DFT results

a shorted capacitor of tetragonal (P4mm) BaTiO3 (001) between Fe(001) electrodes, 16 cation planes thick, ending in TiO2 below and BaO above, bcc Fe strained to fit the film, abrupt single-domain model, polarized away from the top interface, reached by spontaneous reversal from the opposite polarity, planes counted from the interface that the polarization points away from by r²SCAN+rVV10 (remark: not checked against measurements) => mean cation Bader charge in cation plane 1 1.45 e, mean cation Bader charge in cation plane 2 2.27 e, mean cation Bader charge in cation plane 3 1.56 e, mean cation Bader charge in cation plane 4 2.28 e, mean cation Bader charge in cation plane 5 1.56 e, mean cation Bader charge in cation plane 6 2.28 e
a shorted capacitor of polar (Pca21) Hf0.5Zr0.5O2 (001) between Ti-ended TiN(111) electrodes, 8 cation planes thick, ordered alloy, rock-salt TiN strained to fit the film, abrupt single-domain model, polarization counted from cubic fluorite, polarized from bottom to top, with one O moved from the film's outermost layer into the electrode at the top interface, one per 79 Å², neutral cell, planes counted from the interface that the polarization points away from by r²SCAN+rVV10 (remark: not checked against measurements; an electrode reconstructed; the defect may be spread over several sites; the film became distorted at an interface) => mean cation Bader charge in cation plane 1 2.20 e, mean cation Bader charge in cation plane 2 2.67 e, mean cation Bader charge in cation plane 3 2.67 e, mean cation Bader charge in cation plane 4 2.67 e, mean cation Bader charge in cation plane 5 2.67 e, mean cation Bader charge in cation plane 6 2.64 e
a shorted capacitor of tetragonal (P4mm) KNbO3 (001) between Rh(001) electrodes, 16 cation planes thick, ending in NbO2 below and KO above, fcc Rh strained to fit the film, abrupt single-domain model, polarized toward the top interface, planes counted from the interface that the polarization points away from by r²SCAN+rVV10 (remark: not checked against measurements) => mean cation Bader charge in cation plane 1 2.57 e, mean cation Bader charge in cation plane 2 0.84 e, mean cation Bader charge in cation plane 3 2.84 e, mean cation Bader charge in cation plane 4 0.83 e, mean cation Bader charge in cation plane 5 2.85 e, mean cation Bader charge in cation plane 6 0.83 e
wurtzite AlN(0001) capacitor with Ru(0001) electrodes under short-circuit boundary conditions, 8 cation planes thick, hcp Ru strained to fit the film, abrupt single-domain model, with 1/3 N removed for each outermost cation at its top interface, polarized toward the top interface, planes counted from the interface that the polarization points away from by r²SCAN+rVV10 (remark: not checked against measurements) => mean cation Bader charge in cation plane 1 2.39 e, mean cation Bader charge in cation plane 2 2.40 e, mean cation Bader charge in cation plane 3 2.40 e, mean cation Bader charge in cation plane 4 2.40 e, mean cation Bader charge in cation plane 5 2.40 e, mean cation Bader charge in cation plane 6 2.40 e
Ir(111)/Pca2_1-Hf₀.₅Zr₀.₅O₂(111)/Ir(111) junction in short circuit, 6 cation planes thick, ordered alloy, fcc Ir strained to fit the film, abrupt single-domain model, polarization counted from cubic fluorite, with 1/2 N added for each outermost cation at its top interface, polarized away from the top interface, planes counted from the interface that the polarization points away from by r²SCAN+rVV10 (remark: not checked against measurements) => mean cation Bader charge in cation plane 1 2.64 e, mean cation Bader charge in cation plane 2 2.68 e, mean cation Bader charge in cation plane 3 2.67 e, mean cation Bader charge in cation plane 4 2.67 e, mean cation Bader charge in cation plane 5 2.67 e, mean cation Bader charge in cation plane 6 2.56 e
short-circuited metal-insulator-metal stack (metal: Pt(111), insulator: wurtzite Al₀.₆₇Sc₀.₃₃N(0001)), 8 cation planes thick, ordered alloy with zigzag chains of the rarer cation, fcc Pt strained to fit the film, abrupt single-domain model, with Mo in place of the metal of the electrode's first plane at its top interface, polarized toward the top interface, planes counted from the interface that the polarization points away from by r²SCAN+rVV10 (remark: not checked against measurements; an electrode reconstructed) => mean cation Bader charge in cation plane 1 2.23 e, mean cation Bader charge in cation plane 2 2.23 e, mean cation Bader charge in cation plane 3 2.23 e, mean cation Bader charge in cation plane 4 2.23 e, mean cation Bader charge in cation plane 5 2.23 e, mean cation Bader charge in cation plane 6 2.23 e
short-circuited metal-insulator-metal stack (metal: Ta(110), insulator: wurtzite Zn₀.₆₇Mg₀.₃₃O(0001)), 8 cation planes thick, ordered alloy with zigzag chains of the rarer cation, bcc Ta strained to fit the film, single domain, planes counted from the interface that the polarization points away from by r²SCAN+rVV10 (remark: not checked against measurements; an interface reacted) => mean cation Bader charge in cation plane 1 0.87 e, mean cation Bader charge in cation plane 2 1.40 e, mean cation Bader charge in cation plane 3 1.40 e, mean cation Bader charge in cation plane 4 1.41 e, mean cation Bader charge in cation plane 5 1.41 e, mean cation Bader charge in cation plane 6 1.40 e
a shorted capacitor of polar (Pca21) Hf0.5Zr0.5O2 (001) between Ti-ended TiB2(0001) electrodes, 8 cation planes thick, ordered alloy, AlB2-type TiB2 strained to fit the film, abrupt single-domain model, polarization counted from cubic fluorite, polarized from bottom to top, with one O moved from the film's outermost layer into the electrode at the top interface, one per 79 Å², neutral cell, planes counted from the interface that the polarization points away from by r²SCAN+rVV10 (remark: not checked against measurements) => mean cation Bader charge in cation plane 1 2.22 e, mean cation Bader charge in cation plane 2 2.67 e, mean cation Bader charge in cation plane 3 2.67 e, mean cation Bader charge in cation plane 4 2.67 e, mean cation Bader charge in cation plane 5 2.67 e, mean cation Bader charge in cation plane 6 2.64 e
(0001)-oriented wurtzite Al₀.₈₆Sc₀.₁₄N between short-circuited nitrogen-terminated NbN(111) electrodes, 8 cation planes, zigzag-chain alloy, strained NaCl-structure NbN electrodes, single domain, cation planes numbered from the interface behind the polarization by r²SCAN+rVV10 (remark: not checked against measurements; an electrode reconstructed; an interface reacted) => mean cation Bader charge in cation plane 1 2.32 e, mean cation Bader charge in cation plane 2 2.32 e, mean cation Bader charge in cation plane 3 2.32 e, mean cation Bader charge in cation plane 4 2.32 e, mean cation Bader charge in cation plane 5 2.32 e, mean cation Bader charge in cation plane 6 2.32 e
short-circuited Ru(0001)/Hf₀.₅Zr₀.₅O₂(111)/Ru(0001) capacitor with a polar Pca2_1 film, 6 cation planes thick, ordered alloy, hcp Ru strained to fit the film, abrupt single-domain model, polarization counted from cubic fluorite, with Nb in place of the metal of the electrode's first plane at its top interface, polarized toward the top interface, planes counted from the interface that the polarization points away from by r²SCAN+rVV10 (remark: not checked against measurements; the film became distorted at an interface) => mean cation Bader charge in cation plane 1 2.56 e, mean cation Bader charge in cation plane 2 2.67 e, mean cation Bader charge in cation plane 3 2.67 e, mean cation Bader charge in cation plane 4 2.67 e, mean cation Bader charge in cation plane 5 2.67 e, mean cation Bader charge in cation plane 6 2.35 e
ferroelectric Pca2_1 Hf₀.₅Zr₀.₅O₂(001) film sandwiched between V-terminated VN(111) electrodes under short-circuit conditions, 8 cation planes thick, ordered alloy, rock-salt VN strained to fit the film, abrupt single-domain model, polarization counted from cubic fluorite, polarized from bottom to top, with one O moved from the film's outermost layer into the electrode at the top interface, one per 79 Å², neutral cell, planes counted from the interface that the polarization points away from by r²SCAN+rVV10 (remark: not checked against measurements; an electrode reconstructed; the vacancy moved or changed its form; the defect may be spread over several sites) => mean cation Bader charge in cation plane 1 2.36 e, mean cation Bader charge in cation plane 2 2.67 e, mean cation Bader charge in cation plane 3 2.67 e, mean cation Bader charge in cation plane 4 2.67 e, mean cation Bader charge in cation plane 5 2.67 e, mean cation Bader charge in cation plane 6 2.67 e
Pca2_1 Hf₀.₅Zr₀.₅O₂(001) ferroelectric capacitor with Si-terminated CoSi₂(001) electrodes under short-circuit boundary conditions, 8 cation planes thick, ordered alloy, fluorite-type CoSi2 strained to fit the film, abrupt single-domain model, polarization counted from cubic fluorite, with 1/2 O removed and 1/2 N added for each outermost cation at its top interface, polarized toward the top interface, planes counted from the interface that the polarization points away from by r²SCAN+rVV10 (remark: not checked against measurements; the electrode is strained by up to 5.1%) => mean cation Bader charge in cation plane 1 2.59 e, mean cation Bader charge in cation plane 2 2.67 e, mean cation Bader charge in cation plane 3 2.67 e, mean cation Bader charge in cation plane 4 2.67 e, mean cation Bader charge in cation plane 5 2.67 e, mean cation Bader charge in cation plane 6 2.67 e
ferroelectric Pca2_1 HfO₂(001) film sandwiched between Ti-terminated TiN(111) electrodes under short-circuit conditions, 8 cation planes thick, rock-salt TiN strained to fit the film, abrupt single-domain model, polarization counted from cubic fluorite, with 1/2 O added and 1/2 H added for each outermost cation at its top interface, polarized away from the top interface, planes counted from the interface that the polarization points away from by r²SCAN+rVV10 (remark: not checked against measurements) => mean cation Bader charge in cation plane 1 2.59 e, mean cation Bader charge in cation plane 2 2.65 e, mean cation Bader charge in cation plane 3 2.65 e, mean cation Bader charge in cation plane 4 2.65 e, mean cation Bader charge in cation plane 5 2.66 e, mean cation Bader charge in cation plane 6 2.65 e
ferroelectric Pca2_1 Hf₀.₅Zr₀.₅O₂(001) film sandwiched between O-terminated RuO₂(100) electrodes under short-circuit conditions, 8 cation planes thick, ordered alloy, rutile RuO2 strained to fit the film, abrupt single-domain model, polarization counted from cubic fluorite, with 1/2 O added and 1/2 H added for each outermost cation at its top interface, polarized toward the top interface, planes counted from the interface that the polarization points away from by r²SCAN+rVV10 (remark: not checked against measurements) => mean cation Bader charge in cation plane 1 2.66 e, mean cation Bader charge in cation plane 2 2.67 e, mean cation Bader charge in cation plane 3 2.67 e, mean cation Bader charge in cation plane 4 2.67 e, mean cation Bader charge in cation plane 5 2.67 e, mean cation Bader charge in cation plane 6 2.67 e
(0001)-oriented wurtzite Al₀.₇₅Y₀.₂₅N between short-circuited tantalum-terminated TaC(111) electrodes, 8-cation-plane alloy film, zigzag-chain minority-cation order, TaC (rock salt) strained to match, abrupt contacts, single-domain state, planes indexed from the contact P points away from by r²SCAN+rVV10 (remark: not checked against measurements; the electrode is strained by up to 6.2%) => mean cation Bader charge in cation plane 1 2.26 e, mean cation Bader charge in cation plane 2 2.28 e, mean cation Bader charge in cation plane 3 2.28 e, mean cation Bader charge in cation plane 4 2.28 e, mean cation Bader charge in cation plane 5 2.28 e, mean cation Bader charge in cation plane 6 2.28 e
shorted capacitor of monoclinic (P21/c) HfO₂ (001) between O-ended IrO₂(100) electrodes, 8 cation planes thick, clamped to the polar phase's lattice, twofold axis a along the polar phase's long axis, rutile IrO2 strained to fit the film, abrupt single-domain model, planes counted from an interface, mean of both sides by r²SCAN+rVV10 (remark: not checked against measurements; the electrode is strained by up to 5.1%; an electrode reconstructed) => mean cation Bader charge in cation plane 1 2.62 e, mean cation Bader charge in cation plane 2 2.64 e, mean cation Bader charge in cation plane 3 2.64 e, mean cation Bader charge in cation plane 4 2.64 e
(0001)-oriented wurtzite Al₀.₆₇Sc₀.₃₃N between short-circuited titanium-terminated TiN(111) electrodes, 8 cation planes thick, ordered alloy with zigzag chains of the rarer cation, rock-salt TiN strained to fit the film, abrupt single-domain model, with W in place of the metal of the electrode's first plane at its top interface, polarized away from the top interface, planes counted from the interface that the polarization points away from by r²SCAN+rVV10 (remark: not checked against measurements; the electrode is strained by up to 5.6%; an electrode reconstructed) => mean cation Bader charge in cation plane 1 2.17 e, mean cation Bader charge in cation plane 2 2.23 e, mean cation Bader charge in cation plane 3 2.23 e, mean cation Bader charge in cation plane 4 2.23 e, mean cation Bader charge in cation plane 5 2.23 e, mean cation Bader charge in cation plane 6 2.23 e